DFT results

Compound	Symmetry	Functional	Remark	Result
YZr2In	Cmcm	r2SCAN	-	ε2^inter(3 eV) 12; ε2^inter(5 eV) 7.5
Sr2PdZn3Ge4	P-4m2	r2SCAN	-	Sr 4d projected DOS at the Fermi level (states/eV per Sr atom) 0.29; Pd 4d projected DOS at the Fermi level (states/eV per Pd atom) 0.34; Zn 3d projected DOS at the Fermi level (states/eV per Zn atom) 0.015; Ge 4s projected DOS at the Fermi level (states/eV per Ge atom) 0.044; Ge 4p projected DOS at the Fermi level (states/eV per Ge atom) 0.43
La7BiSb2N2	I4/mmm	r2SCAN+rVV10	metallic, and in good metals electrons carry most of the heat	Pugh's ratio B/G 2.06; longitudinal sound velocity 3.95 km/s; transverse wave speed cT 2.14 km/s; average acoustic velocity 2.39 km/s; Debye temperature θD 234 K; κph,min 0.50 W/m·K
tetragonal HfNb₂Ga₄	I4/mmm, #139	r2SCAN	-	worst-axis ρ0λ 33.9 ×10⁻¹⁶ Ω m²
cubic Tl₂RhBr₆	Fm3̄m, #225	r2SCAN+rVV10	-	minimum Rh–Br interatomic distance 2.46 Å; minimum Tl–Br interatomic distance 3.57 Å
tetragonal Y₂ScCu₃	P4/mmm, #123	r2SCAN	-	atomic volume 19.4 Å³/atom
tetragonal YScB₁₂	P4/mmm, #123	r2SCAN	-	Y 4d projected DOS at the Fermi level (states/eV per Y atom) 0.37; Sc 3d projected DOS at the Fermi level (states/eV per Sc atom) 0.96; B 2p projected DOS at the Fermi level (states/eV per B atom) 0.056
orthorhombic Ba₆TeSe₄	Cmcm, #63	r2SCAN+rVV10	-	minimum Ba–Se interatomic distance 3.20 Å; minimum Ba–Te interatomic distance 3.51 Å
monoclinic AgPO₃ (silver metaphosphate)	P2₁/c, #14	r2SCAN	-	me* (DOS) 0.56 m₀; effective DOS Nc (T = 300 K) 1.1e+19 cm^-3; energy of the next conduction band above the lowest one 1.13 eV; effective mass of holes 4.0 m₀; hole DOS effective mass 7.3 m₀; valence band effective density of states Nv at 300 K 4.9e+20 cm^-3
orthorhombic CeRh₂O₅	Pnma, #62	r2SCAN	-	Vzz(Rh) 3.31 ×10²¹ V/m²; EFG asymmetry parameter η at the Rh site 0.64
triclinic Eu(H₂SO₄)₂(HSO₄)₂	P1̄, #2	r2SCAN+rVV10	-	atomic volume 11.5 Å³/atom
monoclinic Cs₅AmO₆	C2/m, #12	HSE06	-	calculated band gap 1.88 eV
monoclinic LiGeVO₅	P2₁/m, #11	r2SCAN	-	ΔE(VB1–VB2) 0.38 eV
monoclinic In₅Te	Cm, #8	r2SCAN	-	first-neighbor distance r(In–In) 3.01 Å; minimum In–Te interatomic distance 3.05 Å
orthorhombic CsBa₂PuO₅	Immm, #71	r2SCAN+U	-	magnetic moment per atom 0.00 Bohr magnetons per atom
SrNiZn11	C2/m	r2SCAN	-	hyperbolic bandwidth 0.00 eV; average interband contribution to Im(ε) in the 800–2500 nm range 54
monoclinic K₂PbCl₈	C2/m, #12	r2SCAN+rVV10	-	⟨q_Bader⟩(K) 0.88 e; ⟨q_Bader⟩(Pb) 1.78 e; ⟨q_Bader⟩(Cl) -0.44 e
cubic Hf₆Al₆N	Fd3̄m, #227	r2SCAN	metallic, and in good metals electrons carry most of the heat	Pugh's ratio B/G 1.42; longitudinal sound velocity 5.34 km/s; transverse wave speed cT 3.22 km/s; average acoustic velocity 3.56 km/s; Debye temperature θD 411 K; κph,min 0.99 W/m·K
SrFeRhSi2	I-4m2	r2SCAN	-	Vzz(Sr) -4.54 ×10²¹ V/m²; EFG asymmetry parameter η at the Sr site 0.11; abs(CQ) for Sr 33.5 MHz; highest ν_NQR(Sr) 5.58 MHz; Vzz(Fe) 1.75 ×10²¹ V/m²; EFG asymmetry parameter η at the Fe site 0.12
cubic TiFeCoGa	F4̄3m, #216	r2SCAN	-	⟨q_Bader⟩(Ti) 1.36 e; ⟨q_Bader⟩(Fe) -0.56 e; ⟨q_Bader⟩(Co) -0.78 e; ⟨q_Bader⟩(Ga) -0.01 e
RbZn4As3	R-3m	r2SCAN shifted to the HSE06 gap	-	long-wavelength refractive index 3.31; electronic part of the relative permittivity (εel) 11.0; RI at 589 nm 3.81; long-wavelength birefringence 0.280; birefringence at 589 nm 0.103; threshold energy for direct absorption of 1 per micrometer 1.43 eV
brannerite-type manganese metavanadate	-	r2SCAN+U	-	valence band effective density of states Nv at 300 K 4.4e+19 cm^-3; spacing between the uppermost valence band and the next one of like spin 0.87 eV; separation of the valence-band edges of the two spin channels 1.71 eV
orthorhombic PdPt₂P	Cmcm, #63	r2SCAN	-	⟨q_Bader⟩(Pd) 0.05 e; ⟨q_Bader⟩(Pt) -0.21 e; ⟨q_Bader⟩(P) 0.36 e
tetragonal Y₂ZrCu	P4/mmm, #123	r2SCAN	metallic, and in good metals electrons carry most of the heat	Pugh's ratio B/G 1.95; longitudinal sound velocity 4.38 km/s; transverse wave speed cT 2.42 km/s; average acoustic velocity 2.69 km/s; Debye temperature θD 278 K; κph,min 0.61 W/m·K